Computed values

polar Pca2₁ phase of Hf0.5Zr0.5O2 with 6.25 cat.% Er and compensating vacancies on 1.56% of O sites, uniform cation-plane-crossing switching path through Pbcm (oxygen crosses), (111) film, ε_biax = 0%, one quasirandom Hf15Zr15Er2O63 cell; DFT (PBEsol) (remark: the same calculation in r2SCAN+rVV10 missed its lab check; real films switch at far lower fields); intrinsic Ec from the steepest slope of the path (forward): 18.2 MV/cm; ideal coercive field from the steepest point of the switching energy profile, backward: 17.0 MV/cm
Ge,Ti-codoped polar orthorhombic Hf0.5Zr0.5O2 (Pca2₁) with 3.12% Ge and 3.12% Ti on the cation sites, σ = 0, one Hf15Zr15GeTiO64 SQS supercell, coherent polarization reversal with polar/spacer layer exchange; DFT (PBEsol) (remark: the same calculation in r2SCAN+rVV10 missed its lab check; another path to the same state is lower; real films switch at far lower fields); intrinsic Ec from the steepest slope of the path (forward): 11.9 MV/cm; ideal coercive field from the steepest point of the switching energy profile, backward: 12.2 MV/cm
Zn,W-codoped polar orthorhombic Hf0.5Zr0.5O2 (Pca2₁) with 6.25% Zn and 6.25% W on the cation sites, zero pressure, single Hf14Zr14Zn2W2O64 SQS realization, uniform (no nucleation or domain walls) switching through the tetragonal phase; DFT-LDA (remark: the same calculation in r2SCAN+rVV10 missed its lab check; real films switch at far lower fields); intrinsic Ec from the steepest slope of the path (forward): 9.2 MV/cm; ideal coercive field from the steepest point of the switching energy profile, backward: 12.3 MV/cm
nitrogen-doped polar orthorhombic ZrO2 (space group Pca2_1), N on 3.12% of anion sites, compensating V_O on 1.56% of O sites, Zr32O61N2 supercell of a (111) film at 0% biaxial strain, uniform switching path through Pbcm with oxygen crossing the cation planes; DFT-LDA (remark: the same calculation in r2SCAN+rVV10 missed its lab check; real films switch at far lower fields); intrinsic Ec from the steepest slope of the path (forward): 16.3 MV/cm; ideal coercive field from the steepest point of the switching energy profile, backward: 15.9 MV/cm